Q: What does DFT (r2SCAN) give for the (101) Ti3W3Re3Pd surface (space group No. 123)?
A: The specific surface energy is 3.15 J m-2.

Q: What does hybrid DFT (HSE06) give for Ba2HoGaSe5 (space group No. 2)?
A: The E_form of the lowest-energy stoichiometric antisite pair is 1.51 eV.

Task: estimate the DFT (r2SCAN) result for PdPt4 (space group No. 166).
Answer: crystallographic density Dx 19.34 g/cm^3, energy relative to competing phases 18 meV per atom, cohesive energy Ec 5.37 eV atom⁻¹ and DOS at EF 1.63 per eV per atom

Q: What does DFT (r2SCAN) give for KZr2ON2 (space group P3m1)?
A: The net magnetic moment μ is 0.00 μB per atom.

Task: estimate the hybrid DFT (HSE06) result for Ca3MoO6 (space group No. 167).
Answer: theoretical min. direct gap 3.86 eV

Q: What does DFT (r2SCAN) give for the (0001) Ti6Ta3Sn4C6 surface (space group No. 166)?
A: The specific surface energy is 0.38 J m-2.

Q: What does r2SCAN+U give for YFe15InSi15O48 (space group No. 1)?
A: The atomic volume is 11.2 Å3/atom.

Q: What does hybrid DFT (HSE06) give for Ca3Ga3Ge2TaO14 (space group No. 150)?
A: The net magnetic moment μ is 0.00 μB per atom.